Computed values

HfZrO4 (Cmmm), Pb on Hf's site by r2SCAN with HSE06 band edges → q$_{max}$ (stable charge states) 0.00 e, minimum stable charge state -2 e
3C-carborundum, In atom occupying a C lattice site by HSE06 hybrid DFT (remark: a charge may not be stable; not checked against measurements) → q$_{max}$ (stable charge states) 4 e
molybdenite (moly disulfide) (P6$_3$/mmc, #194), P interstitial defect by r2SCAN+rVV10 with HSE06 band edges (remark: a lower state may be missing) → q$_{max}$ (stable charge states) 0.00 e, minimum stable charge state -1 e
ZrO2 (Pca21), Ge on Zr's site by HSE06 hybrid DFT (remark: the carriers may be the host's own; a charge may not be stable) → q$_{max}$ (stable charge states) 2 e
Al7BN8 (Cm), Zr on B's site, an ordered alloy by r2SCAN with HSE06 band edges (remark: this method missed its lab check) → q$_{max}$ (stable charge states) 1 e
beta-gallium sesquioxide, Na atom occupying a Ga lattice site, on the 4i site with 6 O neighbours at a mean 1.99 Å by DD-RSH-CAM → q$_{max}$ (stable charge states) 4 e, minimum stable charge state -2 e
zinc-blende GaAs (F-43m), Ge on Ga's site by DD-RSH-CAM (remark: this method missed its lab check) → q$_{max}$ (stable charge states) 1 e, minimum stable charge state 0.00 e